Simulation summary

* Ti2Si3 in Fmmm, no. 69, substitutional vanadium impurity at the titanium site (11-fold site), 1 out of 12: hybrid DFT (HSE06) (remark: doubtful: it includes the strain energy of another functional's geometry) energy of substitution 1.24 eV
* scheelite VScO4, substitutional arsenic impurity at the vanadium site, 1 out of 8: vdW-DF (remark: doubtful: it includes the strain energy of another functional's geometry) energy of substitution 5.31 eV
* As2Se3 in C2/m, no. 12, substitutional manganese impurity at the arsenic site (6-fold site), 1 out of 12: rVV10 energy of substitution -0.56 eV
* Ba4PoI4 in C2/m, no. 12, substitutional sulfur impurity at the iodine site (5-fold site), 1 out of 12: PET-MAD-S 1.6 (machine-learned potential) energy of substitution -1.50 eV
* InSc2Y3N6 in Cm, no. 8, substitutional carbon impurity at the nitrogen site (next to 2 In, 3 Sc and 1 Y), 1 out of 12: r2SCAN+D3(BJ) energy of substitution 3.78 eV
* AlB2As3 in I-4m2, no. 119, substitutional lead impurity at the aluminum site, 1 out of 9: DFT-LDA (remark: doubtful: it includes the strain energy of another functional's geometry) energy of substitution 2.83 eV
* AlPtHf in P-62c, no. 190, substitutional palladium impurity at the platinum site (9-fold site), 1 out of 12: DFT (r2SCAN) energy of substitution 0.91 eV
* Sc4Ge2O in I4/mmm, no. 139, substitutional silicon impurity at the germanium site, 1 out of 10: PET-MAD-S 1.6 (machine-learned potential) energy of substitution 0.33 eV
* ordered Ge0.2Si0.8O2 in Cm, no. 8, substitutional nitrogen impurity at the oxygen site (site 3 of 7), 1 out of 20: DFT (PBEsol) energy of substitution 5.36 eV
* Ni2MgSi2 in I4/mmm, no. 139, substitutional zinc impurity at the silicon site, 1 out of 10: DFT (PBEsol) energy of substitution 1.05 eV
* SrGe2P2 in R-3m, no. 166, substitutional sulfur impurity at the phosphorus site, 1 out of 14: r2SCAN+rVV10 energy of substitution -0.37 eV
* LaFBrI in R3m, no. 160, substitutional sulfur impurity at the iodine site, 1 out of 7: rVV10 energy of substitution 2.16 eV
* zero-dimensional perovskite PbCs4Br6 in R-3c, no. 167, substitutional bismuth impurity at the lead site, 1 out of 4: PBEsol+D3 (remark: doubtful: it includes the strain energy of another functional's geometry) energy of substitution 2.22 eV
* Ti2C in I41/amd, no. 141, substitutional gallium impurity at the titanium site, 1 out of 16: DFT (PBEsol) energy of substitution 2.03 eV
* In9Rh2 in P21/c, no. 14, substitutional platinum impurity at the rhodium site, 1 out of 8: hybrid DFT (HSE06) energy of substitution 0.20 eV
* CoFeCaC2 in I-4m2, no. 119, substitutional strontium impurity at the calcium site, 1 out of 5: MACE-MPA-0 (machine-learned potential) energy of substitution 0.30 eV
* β-InSe, substitutional iridium impurity at the indium site, 1 out of 16: MS0 (remark: doubtful: it includes the strain energy of another functional's geometry) energy of substitution 3.08 eV
* BiAuKRb in Ama2, no. 40, substitutional tellurium impurity at the bismuth site, 1 out of 8: r2SCAN+D4 (remark: doubtful: it includes the strain energy of another functional's geometry) energy of substitution -0.46 eV
* In3Y9O2 in P-3m1, no. 164, substitutional cadmium impurity at the indium site (site 1 of 2), 1 out of 6: hybrid DFT (HSE06) energy of substitution 0.60 eV
* Y6SbP2Se3 in P-1, no. 2, substitutional bromine impurity at the phosphorus site, 1 out of 6: DFT-LDA (remark: doubtful: it includes the strain energy of another functional's geometry) energy of substitution 0.85 eV
* ScGa2AlN4 in Cmmm, Fe substituting for Ga, 1 in 8: SevenNet-l3i5 (machine-learned potential) energy of substitution 0.61 eV
* InAgLi2Cl6 in R3, no. 146, substitutional lead impurity at the indium site, 1 out of 4: vdW-DF2 (remark: doubtful: it includes the strain energy of another functional's geometry) energy of substitution 0.82 eV
* pyrite IrO2, substitutional chlorine impurity at the oxygen site, 1 out of 16: DFT (r2SCAN) energy of substitution 3.08 eV
* Pb2OClI in C2/m, no. 12, substitutional nitrogen impurity at the oxygen site, 1 out of 6: DFT (PBEsol) energy of substitution 4.61 eV